Computed values

| Compound | Functional | Remark | Result |
|---|---|---|---|
| PbS(100) [Fm3̄m]/P(010) [Cmce] stack | r²SCAN+rVV10 | - | W_sep 0.419 J m⁻²; minimum interfacial distance 3.34 Å; interface dipole -0.152 eV |
| Bi₄Se₃(0001) [R3̄m]/Cu₂SiS₃(010) [Cc] stack | r²SCAN+rVV10 | this method failed a lab check: work of separation | W_sep 0.330 J m⁻² |
| V₃B₂(110) [P4/mbm]/BaSnF₆(011̄2) [R3̄] stack | r²SCAN+rVV10 | this method failed a lab check: work of separation | W_sep 2.67 J m⁻² |
| P63/mmc CrSb(0001) on Fm-3m TiN(100), fit 2 | r²SCAN+rVV10 | - | W_sep 1.57 J m⁻²; minimum interfacial distance 2.06 Å; work function of CrSb minus that of TiN 0.650 eV |
| Ag(100) [Fm3̄m]/Co₂MnSn(100) [Fm3̄m] stack, lattice match 2 | r²SCAN+rVV10 | - | W_sep 3.32 J m⁻²; minimum interfacial distance 2.66 Å; work function of Ag minus that of Co₂MnSn 0.0481 eV |
| SrO(100) [Fm3̄m]/InN(101̄0) [P6₃mc] stack | r²SCAN+rVV10 | - | W_sep 1.32 J m⁻²; minimum interfacial distance 2.21 Å; interface dipole -2.12 eV |
| SiO₂(011̄1) [P3₂21]/MnF₂(100) [P4₂/mnm] stack | r²SCAN+rVV10 | - | W_sep 0.595 J m⁻²; minimum interfacial distance 1.63 Å; interface dipole -0.554 eV |
| Pmc21 AlGaN2(110) [wurtzite (10-10)] on Fdd2 Ba3P4(010) | r²SCAN+rVV10 | - | W_sep 1.13 J m⁻²; minimum interfacial distance 2.53 Å; interface dipole 2.05 eV |
| Ba₂Nb₅O₉(001) [P4/mmm]/Zn₂SnO₄(010) [Imma] [spinel (110)] stack | r²SCAN+rVV10 | this method failed a lab check: work of separation | W_sep 2.18 J m⁻² |
| Pm-3m TaIr3(100) on Fm-3m TiN(100) | r²SCAN+rVV10 | - | W_sep 2.78 J m⁻²; minimum interfacial distance 2.14 Å; work function of TaIr₃ minus that of TiN 2.20 eV |
| P4mm BaTiO3(100) on P4/nmm LaOF(001) | r²SCAN+rVV10 | - | W_sep 2.05 J m⁻²; minimum interfacial distance 1.91 Å; interface dipole -1.08 eV |
| AlGaN₂(110) [Pmc2₁] [wurtzite (10-10)]/Ag₂ZnSiS₄(010) [Pc] stack | r²SCAN+rVV10 | - | W_sep 0.819 J m⁻²; minimum interfacial distance 2.01 Å; interface dipole -0.535 eV |